DFT results

NbRhIrZn (space group I-4m2, No. 119)
functional: r2SCAN
spectral reflectance R(λ) at 450 nm: 54 %
spectral reflectance R(λ) at 550 nm: 53 %
spectral reflectance R(λ) at 633 nm: 54 %
spectral reflectance R(λ) at 650 nm: 55 %

Rb2TiCl5F (space group I4mm, No. 107)
functional: r2SCAN+rVV10
absolute value of the nuclear quadrupole coupling constant of titanium: 27.9 MHz
highest-frequency Ti NQR line: 5.98 MHz
fluorine electric field gradient (Vzz): 3.38 ×10²¹ V/m²
ηQ(F): 0.00

Hf3CoNi2 (space group P4/mmm, No. 123)
functional: r2SCAN
hafnium 5d occupation number per atom: 3.2
occupied Hf 5d band center relative to the Fermi level: -2.72 eV
cobalt 3d occupation number per atom: 7.8
occupied Co 3d band center relative to the Fermi level: -2.56 eV
nickel 3d occupation number per atom: 8.8
occupied Ni 3d band center relative to the Fermi level: -2.37 eV

CaCoRuAs2 (space group I-4m2), 99Ru Mössbauer spectrum
functional: r2SCAN
δIS (Ru, rel. to Ru metal): -0.44 mm/s
Ru quadrupole interaction eQV_zz: 0.13 mm/s
ruthenium electric field gradient (Vzz): 1.69 ×10²¹ V/m²
ηQ(Ru): 0.00

C8H10Cl6Mo2O5S (space group P-1, No. 2)
functional: r2SCAN+rVV10
molybdenum 4d occupation number per atom: 4.0
occupied Mo 4d band centre relative to the VBM: -4.18 eV
hydrogen 1s occupation number per atom: 0.7
occupied H 1s band centre relative to the VBM: -4.99 eV
carbon 2p occupation number per atom: 2.9
occupied C 2p band centre relative to the VBM: -4.37 eV

Y2AlSi3 (space group Fmmm, No. 69)
functional: r2SCAN
yttrium 4d occupation number per atom: 2.3
occupied Y 4d band center relative to the Fermi level: -2.82 eV
aluminum 3p occupation number per atom: 2.3
occupied Al 3p band center relative to the Fermi level: -4.04 eV
silicon 3p occupation number per atom: 2.9
occupied Si 3p band center relative to the Fermi level: -4.26 eV

CaZn2Ge2 (space group P4/nmm, No. 129)
functional: r2SCAN
⟨ε2^inter⟩ (800–2500 nm): 13

Hf2Zr3Ni2 (space group C2/m)
functional: r2SCAN
elastic stiffness constant C44: 30.2 GPa
elastic stiffness constant C55: 33.4 GPa
elastic stiffness constant C66: 53.9 GPa
elastic stiffness constant C15: -1.8 GPa
elastic stiffness constant C25: -8.8 GPa
elastic stiffness constant C35: -4.6 GPa

Na2Ce(CO3)(PO4) (space group P21/m)
functional: r2SCAN+U shifted to the HSE06 gap
long-wavelength limit of the optical refractive index n∞: 1.55
electronic dielectric constant: 2.40
index of refraction n for 589 nm light: 1.56
static electronic birefringence: 0.072
Δn(589 nm): 0.075
Abbe value: 72

Zr2TeSe2 (space group Immm, No. 71)
functional: r2SCAN+rVV10
plasma energy ħω_p: 4.07 eV
rms Fermi velocity ⟨v_F²⟩^(1/2): 5.59 ×10⁵ m/s
ρ0λ product: 17.5 ×10⁻¹⁶ Ω m²
min. plasma freq.: 2.15 eV
max. plasma freq.: 5.73 eV
ρ × λ (best axis): 9.97 ×10⁻¹⁶ Ω m²

Zr8C3ON3 (space group R-3m)
functional: r2SCAN
average atomic basin volume of zirconium from Bader analysis: 13.2 Å³
average atomic basin volume of carbon from Bader analysis: 14.6 Å³
average atomic basin volume of oxygen from Bader analysis: 10.9 Å³
average atomic basin volume of nitrogen from Bader analysis: 13.1 Å³

Co2PdSe4 (space group Fd-3m, No. 227)
functional: r2SCAN
Co-3d N(EF) per eV per Co atom: 0.50
Pd-4d N(EF) per eV per Pd atom: 0.53
Se-4p N(EF) per eV per Se atom: 0.36